## ordered GaP₀.₅Sb₀.₂₅As₀.₂₅ (Pm, monoclinic)
r2SCAN results
polycrystalline P-wave velocity: 5.263 km s⁻¹
polycrystalline transverse sound velocity: 3.096 km s⁻¹
elastic Debye temperature θD: 360.2 K

## W₂Mo₂Co (Cm, monoclinic)
PBEsol results
polycrystalline P-wave velocity: 5.459 km s⁻¹
polycrystalline transverse sound velocity: 2.752 km s⁻¹
elastic Debye temperature θD: 375.4 K

## LiNbRhIn (F4̄3m, cubic)
PBEsol results
polycrystalline P-wave velocity: 5.381 km s⁻¹
polycrystalline transverse sound velocity: 2.886 km s⁻¹
elastic Debye temperature θD: 385.6 K

## Zr₄Zn₂ON (Amm2, orthorhombic)
PBEsol results
polycrystalline P-wave velocity: 6.055 km s⁻¹
polycrystalline transverse sound velocity: 3.402 km s⁻¹
elastic Debye temperature θD: 455.9 K

## MoCo₂Pt (I4̄m2, tetragonal)
PBEsol results
polycrystalline P-wave velocity: 5.794 km s⁻¹
polycrystalline transverse sound velocity: 3.105 km s⁻¹
elastic Debye temperature θD: 444.0 K

## L12 trinickel silicide
MACE-MPA-0 (machine-learned potential) results
polycrystalline P-wave velocity: 6.565 km s⁻¹
polycrystalline transverse sound velocity: 3.507 km s⁻¹
elastic Debye temperature θD: 528.1 K

## Ni6In2N (Fm-3m)
MACE-MPA-0 (machine-learned potential) results
polycrystalline P-wave velocity: 4.973 km s⁻¹
polycrystalline transverse sound velocity: 2.468 km s⁻¹
elastic Debye temperature θD: 357.6 K

## FeCoPt₆ (Fm3̄m, cubic)
EAM (force field) results
polycrystalline P-wave velocity: 4.478 km s⁻¹
polycrystalline transverse sound velocity: 2.033 km s⁻¹
elastic Debye temperature θD: 283.7 K

## MgIrCoAl (F4̄3m, cubic)
PET-OMat-S (machine-learned potential) results
polycrystalline P-wave velocity: 5.366 km s⁻¹
polycrystalline transverse sound velocity: 3.022 km s⁻¹
elastic Debye temperature θD: 420.4 K

## BiMnSe₃ (P2₁/m, monoclinic)
PBEsol results
polycrystalline P-wave velocity: 2.838 km s⁻¹
polycrystalline transverse sound velocity: 1.326 km s⁻¹
elastic Debye temperature θD: 156.2 K

## MoSiGe (P3₂12, trigonal)
PBEsol results
polycrystalline P-wave velocity: 7.017 km s⁻¹
polycrystalline transverse sound velocity: 4.192 km s⁻¹
elastic Debye temperature θD: 572.6 K

## Ta₃V₃FeIr (R3, rhombohedral)
PBEsol results
polycrystalline P-wave velocity: 5.432 km s⁻¹
polycrystalline transverse sound velocity: 2.929 km s⁻¹
elastic Debye temperature θD: 398.8 K